DFT results

1. cubic Cu$_{7}$Zn$_{16}$Zr$_{6}$ (Fm$\bar{3}$m): r²SCAN calculated band gap E$_{g}$ 0.00 eV
2. (001) monoclinic AlNbO$_{4}$ surface: r²SCAN EA (semi-local DFT) 3.54 eV, ionization potential (semilocal DFT) 7.58 eV
3. orthorhombic Ag$_{2}$AuGd (Pmmn): r²SCAN total magnetic moment per atom 0.00 μ_B/atom
4. MnAl3 (I4/mmm): r²SCAN volume 14.4 A^3/atom